non-passivated (11-20) surface of 4H-SiC, surface C atom (bonded to 3 Si, and to C of the adsorbate; level with the adsorbate-free surface's top heavy atom) beside intact adsorbed aniline, surface concentration Γ = 0.93 nm⁻²; r²SCAN on r²SCAN+rVV10 geometries; ground-state partial charge on C from Bader analysis: -2.00 e; QTAIM charge of C in the presence of the core hole, including the hole's charge: -1.96 e
α-cristobalite SiO₂(101) with a single-silanol density of 4.9 nm⁻², reaction O-H* + SiH3Cl → O-SiH3* + HCl (first ligand exchange), 1.63 nm² surface cell; transition-state theory on r²SCAN+rVV10 (remark: this method missed its lab check on barriers); log_10 k(300 °C) for barrier crossing by the adsorbed reactant (k in s⁻¹): 4.8; log_10 k(400 °C) for barrier crossing by the adsorbed reactant (k in s⁻¹): 5.8
HfS2 (P-3m1) with P on 2.08% of the S sites (6.2×10²⁰ cm⁻³), bulk layered crystal, periodic array of neutral dopants, at the undoped r2SCAN+rVV10 lattice, no spin-orbit coupling; TASK on r²SCAN+rVV10 geometries (remark: not checked against measurements; one dopant per cell can't show mixed charge states); host-band free-carrier count per dopant: 0.00
gas-phase dissociative ionization e⁻ + Sc(NMe2)2(OH) → Sc(NMe2)(OH) + NMe2⁺ (rearranged) + 2 e⁻; r²SCAN-D4//ωB97X-D3(BJ) (remark: not checked against measurements); 0 K thermochemical limit for the reaction: 9.50 eV
beta-Ga2O3 [C2/m], Li on Ga's site next to S on O's site, charge +1, spin 1/2, on the Ga site with 4 O at a mean 1.84 Å and the O site with 3 Ga at a mean 1.91 Å, about C1 symmetry, nucleus: O with 1 S at 1.59 Å, 1 Ga at 1.94 Å and 1 Li at 1.94 Å, 1.59 Å from the atom with the most spin; r²SCAN on HSE06 geometries (remark: this charge is never the stable one); quadrupolar coupling constant χ of oxygen-17: -10.1 MHz; spin density integrated over the atom's Voronoi cell: 0.139 electrons
wurtzite AlN [P63mc], Sc on Al's site next to interstitial N, charge +2, spin 1/2, about Cs symmetry, nucleus: N with 4 Al at 1.84 to 1.91 Å, 3.02 Å from the atom with the most spin, mean of 2 alike; DD-PBE0 on HSE06 geometries; isotropic part of the nitrogen-14 hyperfine tensor: 2.19 MHz; ¹⁴N anisotropic hyperfine constant b (A∥ = a + 2b): 0.97 MHz; spin density integrated over the atom's Voronoi cell: 0.016 electrons
interstitial H near the interface of amorphous HfO2 on amorphous In2O3, 2.1 Å into the amorphous HfO2 from interface 1, bonded to 1 O at charge +1, bonded to 2 Hf + 1 In at charge -1; HISS (remark: one site in one model; shallow levels aren't counted); stable charge state across the a-In₂O₃ band gap: 1 e
theta-Al₂O₃, (Hᵢ–Hᵢ) defect complex, charge -1, spin 1/2, about C1 symmetry, nucleus: H with 2 Al at 1.62 to 1.63 Å, part of the defect, 2.18 Å from the atom with the most spin; HSE06 (remark: this charge is never the stable one); ¹H principal hyperfine coupling constant (smallest in magnitude): -2.46 MHz; ¹H hyperfine parameter A_2 (principal values ordered by magnitude): -5.44 MHz; ¹H A-tensor principal component of greatest magnitude: 8.04 MHz
ZrHfO₄ [Pc], (C_O–Hᵢ) defect complex, O site, CN = 2 Hf + 1 Zr, ⟨d⟩ = 2.11 Å, M = 1 μB (q = 0) and 0 μB (q = -1), metastable geometry for q = -1; DD-r²SCAN (remark: one charge is never the lowest (negative U); the host also self-traps holes; such values missed their lab check); vertical photoluminescence energy for hole capture at charge -1: 2.10 eV; vertical absorption energy for exciting a valence band electron to the defect at charge 0: 4.41 eV
Ru(chd)(CO)3 adsorbed on Ru/Si-terminated CsCl-type RuSi(110), chd: 1,3-cyclohexadiene; RPBE//rev-vdW-DF2 (remark: the same calculation in rev-vdW-DF2 missed its lab check); ΔE_ads (negative for stable adsorption): 0.10 eV
[Ru(C₃H₄N₂)₂(H₂O)₄]2+ (solvent: water), octahedral, singlet, ligand bound by 2 ring N, protonated at ring N ×2; ligand, in any protonation state: pyrazole; ωB97M-V/SMD//B3LYP-D4 with no outer waters; Ru charge in Knizia's intrinsic atomic orbital scheme: 0.86 e; mean intrinsic atomic orbital charge per pyrazole ligand: 0.24 e; mean IAO fragment charge per aquo ligand: 0.17 e; IAO charge on the most positive H: 0.436 e
gallium vacancy near the interface of HfO₂ with the (0001) surface of GaN, 1.6 Å deep in GaN from interface 2, the N-polar (000-1) face of GaN in contact with HfO₂, 4-fold N coordinated; HISS (remark: one site in one model; the defect moves or rebonds away from this site; includes a wider rearrangement of the stack; not converged with the cell's size; the same calculation in HSE06 missed its lab check); defect transition level (+4/+2) above E_V of GaN: 1.37 eV
amorphous phase of In-Ga-Zn-O with 2:1:3 cation stoichiometry, O atom (bonded to 2 In, 1 Ga and 1 Zn; 3.13 Å from the defect) at an O vacancy holding one H (charge -1; as H on metal; the missing O was bonded to 1 In, 1 Ga and 1 Zn; nearest metals Zn at 1.7 Å, Ga at 1.7 Å, In at 2.3 Å, In at 2.8 Å and Zn at 3.2 Å); HSE06 on r²SCAN geometries (remark: such values missed their lab check; a learned potential made the glass; it may ionize in a larger cell; metals trap two of the electrons, and in HSE06 such forms are almost never as stable as charge +1); C_Q(¹⁷O): -1.65 MHz
one P atom on free-standing monolayer 1H-MoS₂ with O in place of one S of the upper face, landing site on approach from below; HSE06-D3(BJ) on r²SCAN+rVV10 geometries; total m_spin: 1 μ_B; computed band gap at Γ for a periodic sheet of 81 atoms: 1.08 eV
cubic BAs [F-43m], Mo_B defect, neutral charge state with 1 unpaired electron; HSE06 (partly with r²SCAN force constants) + T-matrix and Boltzmann transport (remark: the same calculation in r2SCAN missed its lab check; leaves out scattering by the defect's spin or reorientation; rough, as its electronic state depends on the k-points); defect concentration at which κ_latt(300 K) is 10% below its defect-free value: 3.6e+17 cm^-3; defect concentration at which κ_latt(300 K) is 50% below its defect-free value: 3.9e+18 cm^-3
ZnSe, V_Se defect, spin state with total moment 1 μB for defect charge +1 and 0 μB for defect charge 0; r²SCAN (remark: one charge is never the lowest (negative U); one vibration describes it poorly; from an extrapolated curve; such values missed their lab check); Huang–Rhys factor S for relaxation in charge state +1 from the geometry of charge state 0: 150
a shorted capacitor of polar (Pca21) Hf0.5Zr0.5O2 (001) between W(110) electrodes, 8 cation planes thick, ordered alloy, bcc W strained to fit the film, abrupt single-domain model, polarization counted from cubic fluorite, with 1/2 O added for each outermost cation at its top interface, polarized toward the top interface; LDA on r²SCAN+rVV10 geometries (remark: not checked against measurements); Φ_n(top interface) − Φ_n(stoichiometric top interface): -0.50 eV
low-density amorphous structure of InGaZnO₄ at 4.75 grams per cubic centimetre, O atom (neighbours Ga at 1.80 Å (which has 4 O), Ga at 1.86 Å (4 O), Ga at 2.27 Å (4 O); 2.59 Å from the defect) at an O vacancy (charge 0; the missing O was bonded to 2 In and 1 Ga; nearest metals Ga at 1.4 Å, In at 2.0 Å, In at 2.0 Å, Ga at 3.1 Å and Zn at 3.1 Å); r²SCAN ΔSCF (remark: not checked against measurements; a learned potential made the glass); core-electron binding energy shift ΔCEBE of O 1s from the O mean in the defect-free film: -0.14 eV
O interstitial defect in the vicinity of the orthorhombic Hf₀.₅Zr₀.₅O₂(100)/a-Al₂O₃ interface, 4.4 Å into the amorphous Al2O3 from interface 1, bonded to 3 Al at charge 0, bonded to 3 Al at charge -2, Fermi level at the VBM of orthorhombic Hf0.5Zr0.5O2, against O2 molecules; HSE06 (remark: one site in one model; a charge may be bound only by the small cell; its depth differs with its charge; not checked against measurements); E_form(q = -1): 3.71 eV
cubic Sc₂O₃ [Ia-3], Ta_Sc defect, 24d site, 6-fold O coordination, mean distance 2.12 Å; DD-RSH-CAM (remark: spin-orbit coupling matters here, and is left out; less sure for a partly filled d or f shell; the host's gap may be too wide); charge-state transition level (2+/+) referenced to the VBM: 5.46 eV; charge-state transition level (2+/+) under the CBM: 1.82 eV; charge-state transition level (+/0) referenced to the VBM: 5.76 eV; charge-state transition level (+/0) under the CBM: 1.51 eV; charge-state transition level (0/-) referenced to the VBM: 6.01 eV; charge-state transition level (0/-) under the CBM: 1.27 eV
gas-phase loss of neutral oxolane from TiCl₄(thf) on electron-impact ionization, giving TiCl₄⁺ and 2 outgoing electrons, thf: tetrahydrofuran; B2GP-PLYP-D3(BJ)//ωB97X-D3(BJ) (remark: not checked against measurements); 0 K thermochemical limit for the reaction: 11.94 eV
V_Al near the Al₀.₂₅Ga₀.₇₅N/GaN(0001) interface, with the Al₀.₂₅Ga₀.₇₅N pseudomorphic, 6.1 Å into the Al₀.₂₅Ga₀.₇₅N from interface 2, the N-face (000-1) of GaN against Al₀.₂₅Ga₀.₇₅N, site bonded to 4 N; HSE06 (remark: one site in one model; a metastable level; the defect moves or rebonds away from this site; this method missed its lab check; includes rebonding); vertical transition level relative to the valence band maximum of GaN, q = +3 → +2: 2.03 eV; energy gained by relaxing the defect in charge state +2 from the geometry of charge state +3: 1.11 eV; vertical transition level relative to the valence band maximum of GaN, q = +2 → +3: -0.32 eV; energy gained by relaxing the defect in charge state +3 from the geometry of charge state +2: 1.24 eV; 1D configuration coordinate offset ΔQ, charge states +3/+2: 13.7 amu^½ Å
amorphous In-Ga-Zn oxide (In:Ga:Zn = 3:2:1), O atom (neighbours In at 2.06 Å (which has 5 O), In at 2.07 Å (6 O), In at 2.14 Å (6 O)), defect-free, quenched sample 5; r²SCAN ΔSCF (remark: not checked against measurements; a learned potential made the glass); core-electron binding energy shift ΔCEBE of O 1s from the O mean in the defect-free film: -0.69 eV
amorphous phase of In-Ga-Zn-O with 1:4:1 cation stoichiometry, O atom (bonded to 2 In and 2 Ga; 3.10 Å from the defect) at an O vacancy (charge 0; the missing O was bonded to 1 In, 2 Ga and 1 Zn; nearest metals Ga at 1.5 Å, Zn at 1.8 Å, In at 2.3 Å, Ga at 2.8 Å and Zn at 3.1 Å); r²SCAN (remark: not checked against measurements; a learned potential made the glass; with the core hole its sign may differ); initial-state chemical shift of the O 1s binding energy from its mean in the defect-free film: -0.12 eV; ΔE_B(O 1s, initial state) with respect to the same site in the defect-free cell: 0.04 eV